First-principles data

ZnAlBO4 in I-4, #82, ε_biax = -0.8% in the (001) plane; r2SCAN meta-GGA; strain energy per atom 0.802 meV atom⁻¹; mean in-plane normal stress in the tension-positive convention -1.583 GPa
Li2ZnCl2Br2 in Cmmm, #65; PBE0; calculated smallest direct gap 5.319 eV